Relaxed structures from a DFT study of the reaction N-Si(NCO)3* + NH3 → N-Si(NCO)2(NH2)* + HNCO (co-reactant's ligand exchange; following N-H* + Si(NCO)4 → N-Si(NCO)3* + HNCO; the grafted Si is bonded to one NH of the surface) on β-Si3N4(0001) with 6.0 NH2 and 6.0 NH per nm²

They can include metastable forms, forms that only their symmetry keeps from distorting, and reference structures, such as a clean host or a free molecule. Many lattices were held, and may come from another functional. Learned potentials proposed many of the starting structures, and made any amorphous part.

A slab (3 C, 47 H, 73 N, 3 O and 46 Si atoms), relaxed in r2SCAN+rVV10 with the first 60 atoms held:
172
Lattice="13.1581 0 0 -6.5791 11.3953 0 0 0 25" pbc="T T F"
H 10.907 0.976 6
H 6.859 1.361 6
H 1.971 1.461 6
H 4.328 4.775 6
H 0.28 5.159 6
H 8.55 5.26 6
H -2.251 8.573 6
H 6.859 8.958 6
H 1.971 9.058 6
H 4.546 1.866 6.36
H -0.657 2.727 6.36
H 9.269 3.005 6.359
H -2.033 5.664 6.36
H 5.922 6.525 6.36
H 2.689 6.803 6.359
H 4.546 9.463 6.36
H -0.657 10.323 6.36
H -3.89 10.602 6.359
N 8.772 0 7.197
Si 10.487 0.212 7.197
Si 7.731 1.379 7.197
Si 1.52 2.207 7.197
N -0.203 2.392 7.197
N 4.609 2.426 7.197
N 8.752 2.779 7.197
N 2.193 3.798 7.197
Si 3.908 4.011 7.197
Si 1.152 5.177 7.197
Si 8.099 6.006 7.197
N -1.97 6.225 7.197
N 6.376 6.191 7.197
N 2.173 6.577 7.197
N -4.386 7.597 7.197
Si -2.672 7.809 7.197
Si 7.731 8.975 7.197
Si 1.52 9.804 7.197
N -0.203 9.989 7.197
N 4.609 10.023 7.197
N -4.406 10.375 7.197
N 4.386 0 8.649
N 10.985 1.02 8.649
N 1.97 1.372 8.649
N 6.783 1.406 8.649
Si 5.059 1.591 8.649
Si -1.152 2.42 8.649
Si 9.251 3.586 8.649
N -2.193 3.799 8.649
N 4.406 4.818 8.649
N 0.203 5.205 8.649
N 8.549 5.171 8.649
Si -1.52 5.389 8.649
Si 5.427 6.218 8.649
Si 2.672 7.384 8.649
N 4.386 7.597 8.649
N -2.173 8.617 8.649
N 1.97 8.969 8.649
N 6.782 9.003 8.649
Si 5.059 9.188 8.649
Si -1.152 10.017 8.649
Si -3.908 11.183 8.649
Si 10.491 0.198 10.094
Si 7.737 1.383 10.097
Si 1.505 2.211 10.1
N -0.22 2.394 10.093
N 4.617 2.414 10.092
N 8.756 2.791 10.1
N 2.193 3.8 10.124
Si 3.913 3.999 10.101
Si 1.16 5.189 10.1
Si 8.087 6.011 10.101
N -1.964 6.212 10.094
N 6.361 6.19 10.095
N 2.181 6.593 10.096
N -4.387 7.6 10.127
Si -2.667 7.799 10.103
Si 7.737 8.988 10.102
Si 1.51 9.801 10.104
N -0.217 9.989 10.099
N 4.62 10.009 10.097
N -4.402 10.389 10.094
N 2.194 11.391 10.116
N 10.979 1.009 11.541
N 6.79 1.395 11.541
N 0.213 5.215 11.548
Si -1.172 10.013 11.549
N 4.375 0.003 11.64
N 1.949 1.378 11.551
Si 5.073 1.587 11.552
Si -1.164 2.407 11.555
Si 9.238 3.609 11.556
N 4.409 4.802 11.553
N 8.544 5.191 11.558
Si -1.504 5.382 11.552
Si 5.416 6.202 11.556
Si 2.667 7.399 11.56
N -2.179 8.605 11.559
N 1.965 8.98 11.565
N 6.798 9.016 11.558
Si 5.079 9.182 11.558
Si -3.919 11.203 11.552
N 10.959 3.797 11.656
N 4.387 7.596 11.657
N -0.158 2.407 12.935
N 4.572 2.455 12.934
N 8.689 2.752 12.935
N 6.424 6.21 12.937
N -2.009 6.255 12.932
N 2.17 6.515 12.945
N -0.16 10.019 12.923
N 4.575 10.062 12.937
N -4.415 10.33 12.938
Si 10.469 0.228 12.998
Si 7.707 1.359 13.013
Si 1.539 2.207 13.018
Si 3.9 4.025 13.021
Si 1.134 5.145 13.016
Si 8.116 6.018 13.021
Si -2.68 7.82 13.021
Si 7.719 8.965 13.029
Si 1.53 9.822 13.027
N 8.768 0.009 13.123
N 2.195 3.794 13.157
N -4.383 7.606 13.181
H 4.165 1.831 13.632
H -0.488 3.087 13.622
H -2.348 5.618 13.649
H 2.951 6.407 13.599
H 6.071 6.872 13.629
H 4.235 9.433 13.66
H -3.7 10.372 13.66
H 9.148 3.08 13.775
H -0.706 10.059 13.775
H 1.817 7.945 14.195
N 2.103 1.396 14.435
N 4.316 4.932 14.421
N 0.121 5.027 14.407
N 1.941 8.933 14.44
N 6.727 8.889 14.431
N 10.993 0.929 14.497
H 12.003 1.043 14.525
N 6.849 1.412 14.52
N 8.636 5.191 14.462
N -2.173 8.658 14.46
H 1.74 0.474 14.636
H 6.274 2.244 14.612
H 5.283 5.164 14.593
H -0.486 5.805 14.623
H 6.089 9.644 14.636
H 6.217 0.629 14.66
H 10.601 1.836 14.726
H 8.046 4.432 14.778
H -1.23 8.444 14.768
H 0.617 4.719 15.237
H 8.786 5.826 15.238
H 2.108 1.975 15.266
H 3.828 4.675 15.272
H -2.793 8.533 15.253
H 7.132 8.504 15.273
H 8.157 0.161 15.699
H 3.21 11.336 15.655
Si 2.139 9.067 16.134
N 2.341 11.014 16.122
N 1.983 7.261 16.389
C 2.135 6.108 16.608
O 2.249 4.938 16.8
N 3.75 9.081 16.85
C 4.679 8.337 17.014
H 2.402 11.302 17.096
O 5.626 7.669 17.195
N 0.754 9.376 17.178
C -0.318 8.9 17.434
O -1.386 8.494 17.701

A slab (3 C, 47 H, 73 N, 3 O and 46 Si atoms), relaxed in r2SCAN+rVV10 with the first 60 atoms held:
172
Lattice="13.1581 0 0 -6.5791 11.3953 0 0 0 25" pbc="T T F"
H 10.907 0.976 6
H 6.859 1.361 6
H 1.971 1.461 6
H 4.328 4.775 6
H 0.28 5.159 6
H 8.55 5.26 6
H -2.251 8.573 6
H 6.859 8.958 6
H 1.971 9.058 6
H 4.546 1.866 6.36
H -0.657 2.727 6.36
H 9.269 3.005 6.359
H -2.033 5.664 6.36
H 5.922 6.525 6.36
H 2.689 6.803 6.359
H 4.546 9.463 6.36
H -0.657 10.323 6.36
H -3.89 10.602 6.359
N 8.772 0 7.197
Si 10.487 0.212 7.197
Si 7.731 1.379 7.197
Si 1.52 2.207 7.197
N -0.203 2.392 7.197
N 4.609 2.426 7.197
N 8.752 2.779 7.197
N 2.193 3.798 7.197
Si 3.908 4.011 7.197
Si 1.152 5.177 7.197
Si 8.099 6.006 7.197
N -1.97 6.225 7.197
N 6.376 6.191 7.197
N 2.173 6.577 7.197
N -4.386 7.597 7.197
Si -2.672 7.809 7.197
Si 7.731 8.975 7.197
Si 1.52 9.804 7.197
N -0.203 9.989 7.197
N 4.609 10.023 7.197
N -4.406 10.375 7.197
N 4.386 0 8.649
N 10.985 1.02 8.649
N 1.97 1.372 8.649
N 6.783 1.406 8.649
Si 5.059 1.591 8.649
Si -1.152 2.42 8.649
Si 9.251 3.586 8.649
N -2.193 3.799 8.649
N 4.406 4.818 8.649
N 0.203 5.205 8.649
N 8.549 5.171 8.649
Si -1.52 5.389 8.649
Si 5.427 6.218 8.649
Si 2.672 7.384 8.649
N 4.386 7.597 8.649
N -2.173 8.617 8.649
N 1.97 8.969 8.649
N 6.782 9.003 8.649
Si 5.059 9.188 8.649
Si -1.152 10.017 8.649
Si -3.908 11.183 8.649
Si 10.491 0.201 10.102
Si 7.736 1.385 10.103
Si 1.505 2.207 10.102
N -0.22 2.391 10.093
N 4.618 2.415 10.092
N 8.761 2.789 10.097
N 2.193 3.799 10.129
Si 3.914 3.998 10.101
Si 1.16 5.188 10.1
Si 8.089 6.011 10.1
N -1.961 6.213 10.094
N 6.363 6.191 10.094
N 2.184 6.59 10.094
N -4.384 7.601 10.13
Si -2.662 7.8 10.103
Si 7.739 8.989 10.102
Si 1.503 9.802 10.1
N -0.22 9.987 10.094
N 4.618 10.01 10.097
N -4.4 10.39 10.094
N 2.192 11.391 10.127
Si 9.253 3.606 11.548
Si 2.673 7.4 11.55
N 4.381 0.002 11.639
N 10.981 1.004 11.554
N 1.95 1.376 11.554
N 6.793 1.41 11.553
Si 5.076 1.586 11.552
Si -1.164 2.403 11.556
N -2.187 3.801 11.645
N 4.412 4.803 11.554
N 0.219 5.228 11.554
N 8.545 5.185 11.554
Si -1.5 5.387 11.553
Si 5.419 6.206 11.554
N -2.162 8.599 11.558
N 1.945 8.969 11.56
N 6.798 9.014 11.558
Si 5.08 9.19 11.56
Si -1.167 10.012 11.556
Si -3.915 11.201 11.555
N 4.39 7.601 11.652
N -0.15 2.425 12.928
N 4.56 2.447 12.934
N 8.735 2.738 12.921
N 6.425 6.216 12.935
N -2.011 6.254 12.936
N 2.199 6.51 12.944
N -0.163 10.045 12.937
N 4.568 10.061 12.943
N -4.405 10.322 12.936
Si 10.47 0.235 13.032
Si 7.707 1.376 13.032
Si 1.541 2.206 13.021
Si 3.902 4.019 13.017
Si 1.143 5.15 13.017
Si 8.117 6.012 13.013
Si -2.673 7.828 13.025
Si 7.729 8.958 13.021
Si 1.527 9.835 13.006
N 8.766 0.015 13.169
N 2.197 3.797 13.172
N -4.377 7.594 13.184
H 4.134 1.815 13.614
H -0.493 3.081 13.63
H -2.367 5.614 13.643
H 3.012 6.356 13.554
H 6.088 6.896 13.62
H -3.653 10.293 13.626
H -0.495 10.73 13.619
H 4.215 9.425 13.654
H 9.164 3.091 13.766
H 1.915 7.884 14.089
N 6.741 1.333 14.446
N 2.109 1.386 14.424
N 4.324 4.941 14.414
N 0.146 5.087 14.423
N -2.231 8.725 14.428
N 1.992 8.878 14.373
N 6.726 8.886 14.427
N 11.016 0.954 14.508
H 12.028 1.031 14.54
H 6.008 2.027 14.515
N 8.62 5.166 14.455
H 1.81 0.439 14.602
H 5.301 5.154 14.561
H -0.485 5.857 14.597
H -1.257 8.949 14.575
H 6.117 9.678 14.583
H 10.663 1.89 14.676
H 8.026 4.392 14.733
H 8.716 5.801 15.24
H 7.295 1.31 15.307
H 2.143 1.934 15.274
H 3.868 4.653 15.271
H 0.63 4.801 15.265
H -2.693 8.465 15.289
H 7.23 8.677 15.28
Si 1.91 9.106 16.025
H 9.54 1.092 16.33
N 0.523 9.915 16.559
N 3.234 9.947 16.69
N 8.761 1.529 16.819
C 2.105 6.401 16.843
N 1.883 7.573 16.79
C 4.408 10.162 16.79
C -0.343 10.705 16.803
O 5.542 10.402 16.949
H 9.043 2.477 17.047
O 2.289 5.246 16.953
O 5.369 0.041 17.079
H 8.662 1.038 17.702

A slab (3 C, 47 H, 73 N, 3 O and 46 Si atoms), relaxed in r2SCAN+rVV10 with the first 60 atoms held:
172
Lattice="13.1581 0 0 -6.5791 11.3953 0 0 0 25" pbc="T T F"
H 10.907 0.976 6
H 6.859 1.361 6
H 1.971 1.461 6
H 4.328 4.775 6
H 0.28 5.159 6
H 8.55 5.26 6
H -2.251 8.573 6
H 6.859 8.958 6
H 1.971 9.058 6
H 4.546 1.866 6.36
H -0.657 2.727 6.36
H 9.269 3.005 6.359
H -2.033 5.664 6.36
H 5.922 6.525 6.36
H 2.689 6.803 6.359
H 4.546 9.463 6.36
H -0.657 10.323 6.36
H -3.89 10.602 6.359
N 8.772 0 7.197
Si 10.487 0.212 7.197
Si 7.731 1.379 7.197
Si 1.52 2.207 7.197
N -0.203 2.392 7.197
N 4.609 2.426 7.197
N 8.752 2.779 7.197
N 2.193 3.798 7.197
Si 3.908 4.011 7.197
Si 1.152 5.177 7.197
Si 8.099 6.006 7.197
N -1.97 6.225 7.197
N 6.376 6.191 7.197
N 2.173 6.577 7.197
N -4.386 7.597 7.197
Si -2.672 7.809 7.197
Si 7.731 8.975 7.197
Si 1.52 9.804 7.197
N -0.203 9.989 7.197
N 4.609 10.023 7.197
N -4.406 10.375 7.197
N 4.386 0 8.649
N 10.985 1.02 8.649
N 1.97 1.372 8.649
N 6.783 1.406 8.649
Si 5.059 1.591 8.649
Si -1.152 2.42 8.649
Si 9.251 3.586 8.649
N -2.193 3.799 8.649
N 4.406 4.818 8.649
N 0.203 5.205 8.649
N 8.549 5.171 8.649
Si -1.52 5.389 8.649
Si 5.427 6.218 8.649
Si 2.672 7.384 8.649
N 4.386 7.597 8.649
N -2.173 8.617 8.649
N 1.97 8.969 8.649
N 6.782 9.003 8.649
Si 5.059 9.188 8.649
Si -1.152 10.017 8.649
Si -3.908 11.183 8.649
Si 10.492 0.2 10.102
Si 7.738 1.39 10.102
Si 1.506 2.208 10.102
N -0.219 2.391 10.094
N 4.618 2.415 10.094
N 8.76 2.792 10.093
N 2.193 3.799 10.13
Si 3.914 3.999 10.101
Si 1.158 5.187 10.101
Si 8.087 6.008 10.101
N -1.961 6.212 10.095
N 6.362 6.191 10.094
N 2.183 6.589 10.093
N -4.384 7.598 10.133
Si -2.662 7.798 10.104
Si 7.74 8.987 10.102
Si 1.503 9.803 10.1
N -0.22 9.988 10.094
N 4.617 10.009 10.096
N -4.399 10.389 10.094
N 2.191 11.392 10.133
Si 2.674 7.397 11.547
N 4.383 0.003 11.64
N 10.987 1 11.553
N 1.953 1.377 11.554
N 6.795 1.422 11.555
Si 5.075 1.587 11.554
Si -1.163 2.404 11.557
Si 9.249 3.602 11.552
N -2.191 3.797 11.646
N 4.414 4.801 11.556
N 0.216 5.224 11.556
N 8.534 5.176 11.555
Si -1.505 5.385 11.558
Si 5.421 6.206 11.556
N -2.164 8.6 11.559
N 1.945 8.966 11.558
N 6.798 9.016 11.557
Si 5.08 9.188 11.557
Si -1.168 10.01 11.554
Si -3.914 11.201 11.554
N 4.39 7.599 11.651
N -0.154 2.41 12.933
N 4.568 2.446 12.941
N 8.757 2.727 12.933
N 6.427 6.226 12.936
N -2.018 6.252 12.938
N 2.201 6.504 12.94
N -0.161 10.045 12.931
N 4.569 10.061 12.937
N -4.403 10.326 12.937
Si 10.478 0.238 13.027
Si 7.72 1.37 13.021
Si 1.538 2.203 13.022
Si 3.903 4.016 13.017
Si 1.142 5.146 13.018
Si 8.122 6.012 13.017
Si -2.675 7.828 13.027
Si 7.729 8.963 13.021
Si 1.527 9.828 13.005
N 8.773 0.004 13.186
N 2.198 3.793 13.172
N -4.382 7.6 13.189
H 4.142 1.814 13.621
H 9.527 2.673 13.602
H -0.51 3.06 13.634
H -2.422 5.619 13.629
H 3.012 6.354 13.551
H 6.087 6.904 13.619
H -3.65 10.293 13.625
H -0.498 10.72 13.62
H 4.235 9.427 13.659
H 1.886 7.863 14.072
N 10.891 1.142 14.423
N 6.743 1.306 14.442
N 2.106 1.385 14.43
N 4.331 4.937 14.415
N 0.149 5.086 14.422
N 8.664 5.162 14.427
N -2.225 8.733 14.425
N 1.975 8.855 14.364
N 6.725 8.908 14.432
H 8.311 4.217 14.519
H 5.312 5.144 14.55
H 1.78 0.444 14.599
H 6.055 2.038 14.561
H -0.519 5.828 14.579
H -1.247 8.953 14.557
H 6.121 9.709 14.571
H 11.853 1.324 14.664
H 10.284 1.051 15.229
H 7.312 1.202 15.276
H 2.087 1.939 15.277
H 3.891 4.628 15.274
H 0.62 4.806 15.272
H 8.539 5.688 15.284
H -2.66 8.45 15.293
H 7.241 8.708 15.28
Si 2.097 9.066 16.008
H 9.222 2.802 16.416
N 3.53 9.829 16.504
N 0.803 9.932 16.701
C 2.207 6.353 16.835
N 2.09 7.539 16.774
C 4.483 10.479 16.8
N 9.059 1.928 16.908
O 2.301 5.189 16.959
O 5.429 11.102 17.103
C 0.279 10.89 17.188
H 8.203 2.042 17.443
H 9.813 1.841 17.583
O 6.297 0.401 17.673

A slab (3 C, 47 H, 73 N, 3 O and 46 Si atoms), relaxed in r2SCAN+rVV10 with the first 60 atoms held:
172
Lattice="13.1581 0 0 -6.5791 11.3953 0 0 0 25" pbc="T T F"
H 10.907 0.976 6
H 6.859 1.361 6
H 1.971 1.461 6
H 4.328 4.775 6
H 0.28 5.159 6
H 8.55 5.26 6
H -2.251 8.573 6
H 6.859 8.958 6
H 1.971 9.058 6
H 4.546 1.866 6.36
H -0.657 2.727 6.36
H 9.269 3.005 6.359
H -2.033 5.664 6.36
H 5.922 6.525 6.36
H 2.689 6.803 6.359
H 4.546 9.463 6.36
H -0.657 10.323 6.36
H -3.89 10.602 6.359
N 8.772 0 7.197
Si 10.487 0.212 7.197
Si 7.731 1.379 7.197
Si 1.52 2.207 7.197
N -0.203 2.392 7.197
N 4.609 2.426 7.197
N 8.752 2.779 7.197
N 2.193 3.798 7.197
Si 3.908 4.011 7.197
Si 1.152 5.177 7.197
Si 8.099 6.006 7.197
N -1.97 6.225 7.197
N 6.376 6.191 7.197
N 2.173 6.577 7.197
N -4.386 7.597 7.197
Si -2.672 7.809 7.197
Si 7.731 8.975 7.197
Si 1.52 9.804 7.197
N -0.203 9.989 7.197
N 4.609 10.023 7.197
N -4.406 10.375 7.197
N 4.386 0 8.649
N 10.985 1.02 8.649
N 1.97 1.372 8.649
N 6.783 1.406 8.649
Si 5.059 1.591 8.649
Si -1.152 2.42 8.649
Si 9.251 3.586 8.649
N -2.193 3.799 8.649
N 4.406 4.818 8.649
N 0.203 5.205 8.649
N 8.549 5.171 8.649
Si -1.52 5.389 8.649
Si 5.427 6.218 8.649
Si 2.672 7.384 8.649
N 4.386 7.597 8.649
N -2.173 8.617 8.649
N 1.97 8.969 8.649
N 6.782 9.003 8.649
Si 5.059 9.188 8.649
Si -1.152 10.017 8.649
Si -3.908 11.183 8.649
Si 10.492 0.201 10.103
Si 7.738 1.39 10.102
Si 1.505 2.208 10.102
N -0.22 2.391 10.094
N 4.619 2.415 10.094
N 8.76 2.792 10.094
N 2.193 3.799 10.13
Si 3.914 3.999 10.101
Si 1.158 5.188 10.101
Si 8.087 6.007 10.102
N -1.961 6.211 10.094
N 6.362 6.191 10.094
N 2.183 6.589 10.093
N -4.384 7.597 10.132
Si -2.662 7.797 10.103
Si 7.74 8.987 10.101
Si 1.504 9.803 10.1
N -0.22 9.988 10.094
N 4.616 10.009 10.095
N -4.399 10.389 10.094
N 2.191 11.392 10.134
Si 2.675 7.398 11.548
N 4.384 0.003 11.64
N 10.985 1 11.556
N 1.955 1.378 11.553
N 6.796 1.422 11.556
Si 5.076 1.588 11.555
Si -1.164 2.402 11.558
Si 9.248 3.603 11.554
N -2.192 3.797 11.647
N 4.413 4.802 11.556
N 0.217 5.226 11.556
N 8.532 5.176 11.556
Si -1.505 5.384 11.557
Si 5.421 6.207 11.556
N -2.164 8.599 11.557
N 1.945 8.967 11.558
N 6.798 9.015 11.555
Si 5.08 9.189 11.556
Si -1.168 10.009 11.553
Si -3.913 11.202 11.554
N 4.391 7.6 11.652
N -0.151 2.416 12.931
N 4.57 2.449 12.941
N 8.752 2.73 12.937
N 6.426 6.223 12.938
N -2.017 6.251 12.936
N 2.2 6.51 12.943
N -0.16 10.045 12.932
N 4.568 10.063 12.934
N -4.403 10.326 12.935
Si 10.48 0.242 13.037
Si 7.719 1.372 13.022
Si 1.54 2.206 13.021
Si 3.903 4.018 13.017
Si 1.142 5.15 13.019
Si 8.121 6.008 13.021
Si -2.68 7.824 13.022
Si 7.729 8.963 13.017
Si 1.529 9.831 13.003
N 8.771 0.007 13.191
N 2.198 3.797 13.173
N -4.385 7.598 13.185
H 4.142 1.816 13.621
H 9.516 2.682 13.612
H -0.507 3.069 13.629
H -2.432 5.618 13.621
H 3.012 6.357 13.552
H 6.085 6.901 13.621
H -3.649 10.29 13.622
H -0.492 10.74 13.603
H 4.258 9.429 13.665
H 1.889 7.87 14.089
N 10.906 1.125 14.431
N 6.728 1.291 14.434
N 2.11 1.388 14.428
N 4.329 4.939 14.417
N 0.15 5.092 14.423
N 8.682 5.174 14.426
N -2.228 8.733 14.412
N 1.973 8.866 14.373
N 6.726 8.916 14.43
H -1.254 8.976 14.523
H 1.79 0.443 14.594
H 11.862 1.36 14.64
H 6.057 2.035 14.574
H 8.378 4.219 14.556
H 5.309 5.144 14.557
H -0.528 5.825 14.574
H 6.151 9.738 14.567
H 10.285 1.164 15.235
H 7.269 1.109 15.272
H 2.085 1.937 15.277
H 3.881 4.634 15.273
H 0.616 4.812 15.276
H 8.625 5.708 15.284
H -2.668 8.494 15.29
H 7.25 8.725 15.276
Si 2.111 9.104 16.011
N 3.545 9.851 16.519
N 0.884 10.084 16.703
C 4.601 10.369 16.713
N 2.054 7.592 16.811
C 2.181 6.406 16.866
C -0.292 10.175 16.944
O 5.633 10.873 16.942
N 9.164 1.569 17.045
O 2.281 5.243 16.989
H 8.569 2.38 17.183
O -1.416 10.326 17.22
H 8.65 0.76 17.385
H 9.961 1.69 17.663

A slab (3 C, 47 H, 73 N, 3 O and 46 Si atoms), relaxed in r2SCAN+rVV10 with the first 60 atoms held:
172
Lattice="13.1581 0 0 -6.5791 11.3953 0 0 0 25" pbc="T T F"
H 10.907 0.976 6
H 6.859 1.361 6
H 1.971 1.461 6
H 4.328 4.775 6
H 0.28 5.159 6
H 8.55 5.26 6
H -2.251 8.573 6
H 6.859 8.958 6
H 1.971 9.058 6
H 4.546 1.866 6.36
H -0.657 2.727 6.36
H 9.269 3.005 6.359
H -2.033 5.664 6.36
H 5.922 6.525 6.36
H 2.689 6.803 6.359
H 4.546 9.463 6.36
H -0.657 10.323 6.36
H -3.89 10.602 6.359
N 8.772 0 7.197
Si 10.487 0.212 7.197
Si 7.731 1.379 7.197
Si 1.52 2.207 7.197
N -0.203 2.392 7.197
N 4.609 2.426 7.197
N 8.752 2.779 7.197
N 2.193 3.798 7.197
Si 3.908 4.011 7.197
Si 1.152 5.177 7.197
Si 8.099 6.006 7.197
N -1.97 6.225 7.197
N 6.376 6.191 7.197
N 2.173 6.577 7.197
N -4.386 7.597 7.197
Si -2.672 7.809 7.197
Si 7.731 8.975 7.197
Si 1.52 9.804 7.197
N -0.203 9.989 7.197
N 4.609 10.023 7.197
N -4.406 10.375 7.197
N 4.386 0 8.649
N 10.985 1.02 8.649
N 1.97 1.372 8.649
N 6.783 1.406 8.649
Si 5.059 1.591 8.649
Si -1.152 2.42 8.649
Si 9.251 3.586 8.649
N -2.193 3.799 8.649
N 4.406 4.818 8.649
N 0.203 5.205 8.649
N 8.549 5.171 8.649
Si -1.52 5.389 8.649
Si 5.427 6.218 8.649
Si 2.672 7.384 8.649
N 4.386 7.597 8.649
N -2.173 8.617 8.649
N 1.97 8.969 8.649
N 6.782 9.003 8.649
Si 5.059 9.188 8.649
Si -1.152 10.017 8.649
Si -3.908 11.183 8.649
Si 10.493 0.2 10.104
Si 7.74 1.391 10.101
Si 1.503 2.208 10.102
N -0.222 2.39 10.096
N 4.618 2.416 10.09
N 8.762 2.792 10.093
N 2.191 3.799 10.13
Si 3.912 3.998 10.099
Si 1.158 5.189 10.103
Si 8.087 6.007 10.102
N -1.962 6.21 10.094
N 6.36 6.19 10.095
N 2.184 6.591 10.096
N -4.386 7.598 10.132
Si -2.664 7.796 10.101
Si 7.738 8.988 10.102
Si 1.504 9.802 10.103
N -0.218 9.986 10.091
N 4.617 10.008 10.098
N -4.402 10.39 10.091
N 2.193 11.392 10.135
Si 5.079 1.583 11.544
Si -1.171 10.008 11.547
Si -3.911 11.204 11.548
N 4.384 0.002 11.624
N 10.987 0.997 11.56
N 1.947 1.376 11.554
N 6.797 1.426 11.551
Si -1.165 2.404 11.559
Si 9.248 3.604 11.554
N -2.191 3.797 11.644
N 4.409 4.8 11.555
N 0.219 5.229 11.56
N 8.532 5.177 11.556
Si -1.504 5.385 11.556
Si 5.419 6.203 11.557
Si 2.673 7.399 11.555
N -2.165 8.596 11.554
N 1.943 8.967 11.567
N 6.796 9.02 11.561
Si 5.076 9.187 11.561
N 4.39 7.597 11.655
N -0.16 2.415 12.939
N 4.554 2.436 12.922
N 8.757 2.729 12.933
N -2.018 6.249 12.935
N 6.425 6.215 12.939
N 2.203 6.509 12.949
N -0.17 10.05 12.925
N 4.551 10.05 12.943
N -4.383 10.323 12.928
Si 10.469 0.233 13.031
Si 7.716 1.378 13.022
Si 1.533 2.202 13.024
Si 3.893 4.001 13.003
Si 1.142 5.154 13.026
Si 8.123 6.008 13.023
Si -2.678 7.822 13.02
Si 7.74 8.97 13.014
Si 1.516 9.827 13.014
N 8.761 0.007 13.195
N 2.191 3.795 13.175
N -4.385 7.6 13.184
H 4.146 1.802 13.611
H 9.513 2.683 13.618
H -0.505 3.082 13.63
H -2.429 5.616 13.623
H 3.002 6.384 13.575
H 6.071 6.859 13.644
H -3.624 10.281 13.609
H -0.513 10.733 13.602
H 4.208 9.418 13.664
H 1.878 7.904 14.19
N 10.901 1.136 14.431
N 6.709 1.332 14.415
N 2.106 1.38 14.425
N 4.368 4.86 14.432
N 0.149 5.094 14.43
N 8.683 5.177 14.426
N -2.223 8.727 14.412
N 1.941 8.906 14.418
N 6.763 8.981 14.448
H -1.241 8.939 14.528
H 6.171 9.8 14.538
H 1.817 0.424 14.577
H 11.874 1.337 14.608
H 6.051 2.084 14.561
H 8.383 4.223 14.57
H 5.369 4.97 14.551
H -0.525 5.833 14.575
H 10.403 0.879 15.273
H 7.155 1.035 15.272
H 2.08 1.913 15.284
H 3.945 4.475 15.271
H 0.634 4.85 15.285
H 8.656 5.713 15.284
H -2.659 8.467 15.286
H 7.337 8.902 15.282
H 4.378 6.617 15.591
H 5.346 7.925 15.592
Si 1.782 9.267 16.048
N 4.591 7.47 16.108
N 0.412 10.236 16.384
N 3.046 10.224 16.69
C -0.719 10.412 16.738
C 4.232 10.171 16.89
C 1.954 6.702 16.986
H 4.975 7.186 17.004
N 1.549 7.833 16.96
O 2.278 5.58 17.068
O 5.377 10.236 17.117
O -1.815 10.645 17.076
